When a 2D slab of Mo2S3Se5Ta2 is calculated with r2SCAN (remark: doubtful: it includes the strain energy of another functional's geometry), the energy of mixing from Mo4Se5S3 and Ta4Se5S3 as such sheets is 9.758 meV/atom.